SnS/ZrNI van der Waals heterostructure by r2SCAN+rVV10 with HSE06 band edges => conduction band discontinuity ΔEc (positive if higher in the top layer) 1.30 eV
MoSTe/HfS₂ van der Waals heterostructure by r2SCAN+rVV10 with HSE06 band edges (remark: unreliable, as it has next to no gap) => conduction band discontinuity ΔEc (positive if higher in the top layer) 1.16 eV
PtTeS/PtS₂ van der Waals heterostructure by r2SCAN+rVV10 with HSE06 band edges => conduction band discontinuity ΔEc (positive if higher in the top layer) -0.919 eV
PbO/GaGeTe van der Waals heterostructure by r2SCAN+rVV10 with HSE06 band edges => conduction band discontinuity ΔEc (positive if higher in the top layer) 1.89 eV
WSSe on MoTeSe by r2SCAN+rVV10 with HSE06 band edges => conduction band discontinuity ΔEc (positive if higher in the top layer) 0.828 eV
phosphorene on GeSe by r2SCAN+rVV10 with HSE06 band edges => conduction band discontinuity ΔEc (positive if higher in the top layer) -0.617 eV
BiOCl/MoSeTe van der Waals heterostructure by r2SCAN+rVV10 with HSE06 band edges => conduction band discontinuity ΔEc (positive if higher in the top layer) -1.29 eV
Mo₀.₅W₀.₅Se₂/HfSSe van der Waals heterostructure by r2SCAN+rVV10 with HSE06 band edges => conduction band discontinuity ΔEc (positive if higher in the top layer) 1.08 eV
ZrS2 on PtSeS by r2SCAN+rVV10 with HSE06 band edges => conduction band discontinuity ΔEc (positive if higher in the top layer) -0.380 eV
ZrNI/GeBi₂Te₄ van der Waals heterostructure by r2SCAN+rVV10 with HSE06 band edges => conduction band discontinuity ΔEc (positive if higher in the top layer) 0.438 eV
PtSe₂/HfS₂ van der Waals heterostructure by r2SCAN+rVV10 with HSE06 band edges => conduction band discontinuity ΔEc (positive if higher in the top layer) 0.718 eV
CaI2 on WSi2N4 by r2SCAN+rVV10 with HSE06 band edges => conduction band discontinuity ΔEc (positive if higher in the top layer) 0.512 eV
WS₂/arsenene van der Waals heterostructure by r2SCAN+rVV10 with HSE06 band edges => conduction band discontinuity ΔEc (positive if higher in the top layer) -0.234 eV
MoS2 on SnSe2 by r2SCAN+rVV10 with HSE06 band edges => conduction band discontinuity ΔEc (positive if higher in the top layer) 0.894 eV
PtSe₂/Sb₂Te₃ van der Waals heterostructure by r2SCAN+rVV10 with HSE06 band edges => conduction band discontinuity ΔEc (positive if higher in the top layer) 0.452 eV
MgI₂/WS₂ van der Waals heterostructure by r2SCAN+rVV10 with HSE06 band edges => conduction band discontinuity ΔEc (positive if higher in the top layer) 1.30 eV
PtSTe/ZrSSe van der Waals heterostructure by r2SCAN+rVV10 with HSE06 band edges (remark: unreliable, as it has next to no gap) => conduction band discontinuity ΔEc (positive if higher in the top layer) 0.967 eV
PtS₂/MoSTe van der Waals heterostructure by r2SCAN+rVV10 with HSE06 band edges => conduction band discontinuity ΔEc (positive if higher in the top layer) -0.857 eV
Sb2Te3 on SnS by r2SCAN+rVV10 with HSE06 band edges => conduction band discontinuity ΔEc (positive if higher in the top layer) -1.40 eV
Sb₂Te₃/In2Se3-tet van der Waals heterostructure by r2SCAN+rVV10 with HSE06 band edges => conduction band discontinuity ΔEc (positive if higher in the top layer) -0.599 eV
ScOBr/Bi₂Se₃ van der Waals heterostructure by r2SCAN+rVV10 with HSE06 band edges => conduction band discontinuity ΔEc (positive if higher in the top layer) 2.12 eV
CdCl₂/GaS van der Waals heterostructure by r2SCAN+rVV10 with HSE06 band edges => conduction band discontinuity ΔEc (positive if higher in the top layer) -0.0313 eV
HfS₂/WSTe van der Waals heterostructure by r2SCAN+rVV10 with HSE06 band edges (remark: unreliable, as it has next to no gap) => conduction band discontinuity ΔEc (positive if higher in the top layer) -1.33 eV
MgI₂/MoSi₂N₄ van der Waals heterostructure by r2SCAN+rVV10 with HSE06 band edges => conduction band discontinuity ΔEc (positive if higher in the top layer) 1.08 eV
MgAl2Se4 on Mo0.75W0.25Te2 by r2SCAN+rVV10 with HSE06 band edges => conduction band discontinuity ΔEc (positive if higher in the top layer) 0.380 eV
MoSTe/SbI₃ van der Waals heterostructure by r2SCAN+rVV10 with HSE06 band edges => conduction band discontinuity ΔEc (positive if higher in the top layer) 0.756 eV
antimonene/HfSe₂ van der Waals heterostructure by r2SCAN+rVV10 with HSE06 band edges => conduction band discontinuity ΔEc (positive if higher in the top layer) 1.22 eV
CaFI/Mo₀.₂₅W₀.₇₅Te₂ van der Waals heterostructure by r2SCAN+rVV10 with HSE06 band edges => conduction band discontinuity ΔEc (positive if higher in the top layer) 1.76 eV
CdBr₂/PbBi₂Te₄ van der Waals heterostructure by r2SCAN+rVV10 with HSE06 band edges => conduction band discontinuity ΔEc (positive if higher in the top layer) 1.44 eV
ZrNBr/MoS₂ van der Waals heterostructure by r2SCAN+rVV10 with HSE06 band edges => conduction band discontinuity ΔEc (positive if higher in the top layer) -0.245 eV
SnS/HfSe₃ van der Waals heterostructure by r2SCAN+rVV10 with HSE06 band edges (remark: unreliable, as it has next to no gap) => conduction band discontinuity ΔEc (positive if higher in the top layer) 1.54 eV
PtSe₂/CdPSe₃ van der Waals heterostructure by r2SCAN+rVV10 with HSE06 band edges => conduction band discontinuity ΔEc (positive if higher in the top layer) -0.203 eV